Simulation summary

Within HSE06 ΔSCF on r2SCAN+rVV10 geometries, a surface Al atom (bonded to 4 O, and to N of the adsorbate; 1.6 Å below the adsorbate-free surface's top heavy atom) beside intact adsorbed aniline on hydroxylated (0001)-oriented α-Al2O3 slab with 5.1 singly coordinated and 5.1 bridging OH groups per nm² (at a coverage of 0.73/nm²) (remark: at best metastable, as a reacted form is lower; a bond of the surface opens) is found to have a core-level Al 2p3/2 binding-energy shift (relative to the substrate's own line) of 0.60 eV. An O atom (bonded to 3 Hf at 1.96 to 2.24 Å; 1.9 Å from the defect's centre; 3.8 Å into the amorphous HfO2 from the interface) at an O vacancy (charge +2; 4.2 Å into the amorphous HfO2 from the interface) in a stack of amorphous HfO2 on monolayer WSe2 was studied in r2SCAN ΔSCF on HSE06+D3(BJ) geometries (remark: atoms' shifts narrowly missed their lab check; one small model of the interface; atoms move off their sites), where its core-level O 1s binding-energy shift (relative to the mean line inside the amorphous HfO2 without the defect) equals 0.42 eV. An O atom (bonded to 2 In, 1 Ga and 1 Zn; to 2 In and 1 Zn without the defect; 2.47 Å from the defect) at an O vacancy with one H 2.8 Å away (charge -1; as H on metal; the missing O was bonded to 3 In; the metals nearest to the vacant site are In at 1.6 Å, In at 1.8 Å, In at 2.3 Å, In at 3.2 Å and Ga at 3.6 Å) in amorphous In-Ga-Zn oxide (In:Ga:Zn = 3:1:1) was studied in HSE06 on r2SCAN geometries (remark: such values missed their lab check; a learned potential made the glass; it may ionize in a larger cell; metals trap two of the electrons, and in HSE06 such forms are almost never as stable as charge +1), where its quadrupole coupling C_Q of ¹⁷O equals -2.85 MHz. Within PBE0-D3(BJ) on r2SCAN+rVV10 geometries, the reaction Si-O + CH3OH → Si-OCH3 + H-O of one molecule with one Si-O bond in amorphous HfSiO4 network (for cleavage of one 1.6 Å bond selected for a low transition-state energy, where the attacked Si has 4 O neighbors and the departing O has 2 Si neighbors, with an Si–O–Si angle of 130°) (remark: a learned potential made the glass) is found to have a calculated gap of the cell at Γ (before the molecule comes) of 6.72 eV. An In atom (bonded to 6 O at 2.09 to 2.36 Å) (the lower in coupling of 2 such) in amorphous form of In2O3 (defect-free quenched configuration #5) was studied in r2SCAN with semicore states (remark: such values missed their lab check, which had only other elements; a learned potential made the glass), where its quadrupole coupling C_Q of ¹¹⁵In equals -162 MHz. V_O in amorphous In-Zn-O (In:Zn = 1:3 at. ratio) (mean of the samples) was studied in HSE06 (relaxed in HSE06) + transition-state theory with r2SCAN prefactors (remark: a learned potential made the glass; not checked against measurements), where its log10 of the defect's diffusivity in cm²/s (at 100 °C, Fermi level at the conduction band minimum, with trapping at charge 0) equals -19.5, its log10 of the defect's diffusivity in cm²/s (at 200 °C, Fermi level at the conduction band minimum, with trapping at charge 0) equals -15.6, its log10 of the defect's diffusivity in cm²/s (at 300 °C, Fermi level at the conduction band minimum, with trapping at charge 0) equals -13.1 and its log10 of the defect's diffusivity in cm²/s (at 400 °C, Fermi level at the conduction band minimum, with trapping at charge 0) equals -11.4. the transition structure for gas-phase silyl-group transfer between ZrCl4 and Si2Cl6 to form Zr(SiCl3)Cl3 and SiCl4 (singlet-state reaction) was studied in ωB97X-D3(BJ), where its Si-Cl distance (forming bond) equals 2.10 Å and its Si-Cl Mayer bond order (forming bond) equals 0.97. Within r²SCAN, an In atom (bonded to 5 O; 3.62 Å from the defect) at an O vacancy holding one H (charge +1; as H on metal; the missing O was bonded to 2 In and 2 Zn; nearest metals Zn at 1.9 Å, Zn at 2.0 Å, In at 2.2 Å, In at 2.4 Å and Ga at 3.3 Å) in amorphous 5:1:3 indium-gallium-zinc oxide (remark: such values missed their lab check, which had only other elements; a learned potential made the glass) is found to have a quadrupole coupling C_Q of ¹¹⁵In of 244 MHz and a field-gradient asymmetry η of 0.58. An O atom (bonded to 1 In and 2 Zn; 3.54 Å from the defect) at interstitial H (charge -1; as a hydroxyl; nearest metals Ga at 2.3 Å, Zn at 2.5 Å, Ga at 2.5 Å, Ga at 2.8 Å and Zn at 3.0 Å) in amorphous In-Ga-Zn oxide (In:Ga:Zn = 1:1:2) was studied in LAK on r2SCAN geometries (remark: such values missed their lab check; a learned potential made the glass; metals trap two of the electrons, and in HSE06 such forms are almost never as stable as charge +1; includes a lasting rearrangement of the glass), where its quadrupole coupling C_Q of ¹⁷O equals 3.76 MHz. Within r²SCAN, an O vacancy near the SiO2/Si0.75Ge0.25(001) interface, Si0.75Ge0.25 coherently strained to Si (5.7 Å into the amorphous SiO2 from interface 1, total charge 0, reaction: Si-Si + a free H atom → Si• + H-Si, or a bridge of H) (remark: one path at one site in one model; the start is hardly a minimum; not checked against measurements) is found to have a forward barrier of 0.00 eV and a reaction energy (final less initial state) of -1.70 eV. the gas-phase reaction between Pt(CH3)2(CO)2 and atomic O yielding Pt(CH2)(CH3)(CO)2 and OH by abstraction was studied in ωB97X-D3(BJ), where its activation entropy at 298 K and 1 bar (from separated reactants, triplet path) equals -117.9 J/(mol K) and its zero-point contribution to the activation enthalpy (from separated reactants, triplet path) equals -14.9 kJ/mol. Within r2SCAN+rVV10, a free-standing (011) film of 3 cation layers cut from antipolar orthorhombic (Pbca) Hf0.5Zr0.5O2 (indexed on a 10.0 × 5.2 × 5.1 Å cell, Hf and Zr in alternate planes, bare) (remark: not checked against measurements; the film left that phase as it relaxed, and what it became depends on the search; the k-mesh can miss a band edge) is found to have an ionisation energy (mean of both faces) of 7.08 eV and an electron affinity (mean of both faces) of 2.90 eV. Within r²SCAN, an O atom (bonded to 2 Ga and 1 Zn; to 3 Ga and 1 Zn without the defect; 3.68 Å from the defect) at interstitial H (charge -1; as a hydroxyl; nearest metals Ga at 2.3 Å, Ga at 2.6 Å, Ga at 2.7 Å, Zn at 3.0 Å and Ga at 3.2 Å) in amorphous ternary oxide containing gallium and zinc in a mole ratio of 5 to 1 (remark: such values missed their lab check; a learned potential made the glass; metals trap two of the electrons; includes a lasting rearrangement of the glass) is found to have a quadrupole coupling C_Q of ¹⁷O of 5.13 MHz and a field-gradient asymmetry η of 0.52. Within rev-vdW-DF2, Bi/GaAs(110) (single adatom, bare surface) (not reacted with the substrate) (remark: the same calculation in r2SCAN+rVV10 missed its lab check) is found to have a binding energy against the free atom (positive if bound) of 2.05 eV. Within LDA, Y-substituted polar orthorhombic HfO2 with Y on 6.25% of cation sites and 1.56% of the O sites vacant to compensate it ((001) film, +1% biaxial strain, Hf30Y2O63 SQS cell, homogeneous polarization switching via the tetragonal phase) (remark: the same calculation in r2SCAN+rVV10 missed its lab check; the tetragonal structure is no minimum here, so the path may pass by others; real films switch at far lower fields) is found to have an intrinsic coercive field from the path's steepest slope (forward) of 13.8 MV/cm and an intrinsic coercive field from the path's steepest slope (backward) of 12.5 MV/cm. Y on the Hf sublattice at the (100) twin boundary of monoclinic HfO2 (substitution for Hf, distance to boundary plane 3.9 Å, q = -1, one solute atom every 1.10 nm²) was studied in r²SCAN (remark: not checked against measurements; no finite-size charge correction), where its segregation energy from a substitutional site in bulk HfO2 (negative if bound) equals 0.00 eV. The band of the torsion of OH bonded to Si (one mode per cell) at the reacting site after the step Mg-O-H* + HfCl4 → Mg-O-HfCl3* + HCl (earlier: MgCp2 binds at O-H and loses Cp as CpH, then H2O replaces the grafted group's Cp with OH, releasing CpH) on α-cristobalite SiO2(101) with 4.9 single silanols per nm² (1.6 nm² cell) was studied in r2SCAN+rVV10 (remark: such values missed their lab check in r2SCAN+rVV10; the product may have lower forms; less sure, as it couples to atoms that were held), where its harmonic wavenumber equals 455 cm-1 and its harmonic wavenumber with D in place of H equals 335 cm-1. Within CCSD(T) with measured sublimation enthalpies, the reaction NiCp2(g) + 10 NH3(g) → Ni(s) + 10 HCN(g) + 15 H2(g) is found to have a reaction enthalpy at 298 K of 15.45 eV. Within RPBE, a lone Ni adatom on 1.5% biaxially compressed Pt(111) (remark: the same calculation in r2SCAN+rVV10 missed its lab check on metal adatoms) is found to have an adsorption energy from the free atom (negative if bound) of -3.342 eV. Within binary-encounter-Bethe (BEB) theory on G0W0 levels//ωB97X-D3(BJ), gaseous GeMe(SiH3) (name: methyl(silyl)germanium) (remark: not checked against measurements) is found to have a total electron-impact ionization cross section at 10 eV of 0.539 Å², a total electron-impact ionization cross section at 12 eV of 1.44 Å², a total electron-impact ionization cross section at 15 eV of 3.29 Å², a total electron-impact ionization cross section at 20 eV of 6.48 Å², a total electron-impact ionization cross section at 30 eV of 10.3 Å² and a total electron-impact ionization cross section at 50 eV of 12.5 Å². Within PBE0-D3(BJ)/SMD//B3LYP-D4, H3PO4 attack on a TaO(OH)2-OTaO(OH)2 cluster representing Ta2O5 with Ta–O bond rupture in aqueous medium (1 M etchant, no further explicit water, pathway beginning with the metal binding the incoming group) (remark: this method missed its lab check; the change with temperature is unreliable; the metal has fewer neighbors than in many solids, so may react far more easily than its film; the metal may hold too few waters; ωB97M-V's barriers on metals are below measured ones; forms with a further bridge, which can be much lower, were left out) is found to have a log10 of the Eyring rate per bond in s⁻¹ (80 °C, 1 mol/L of etchant) of 3.5 and a log10 of the Eyring rate per bond in s⁻¹ (160 °C, 1 mol/L of etchant) of 5.1. Within PBE0-D3(BJ)//ωB97X-D3(BJ), the reaction of SiF4 with Si2Cl6 to form SiCl3SiF3 and SiCl3F in the gas phase (remark: not checked against measurements) is found to have a reaction enthalpy at 298 K of 25.6 kJ/mol. interstitial H near the interface of amorphous La2O3 on amorphous SiO2 (3.5 Å into the amorphous SiO2 from interface 2, bonded to 1 O at charge +1, bonded to 1 Si at charge -1, Fermi level at the VBM of amorphous La2O3, against H2 molecules) was studied in r²SCAN (remark: one site in one model; its depth differs with its charge; not checked against measurements), where its formation energy (charge -1) equals 3.31 eV. Within r²SCAN, an Al–C defect pair (AlB–CB) in h-boron nitride in P63/mmc (at the experimental lattice parameters, charge state -1) (remark: such values missed their lab check) is found to have an initial-state N 1s binding-energy shift from the perfect crystal (one atom 3.5 Å from the defect's centre) of -1.45 eV and an initial-state N 1s binding-energy shift from the perfect crystal (one atom 3.7 Å from the defect's centre) of -1.57 eV.